First-principles data

RPBE//rev-vdW-DF2 gives the reaction CH3* → CH2* + H* on Si-terminated IrSi(011) (axes b < a < c) an activation energy from the adsorbed reactant of 1.27 eV.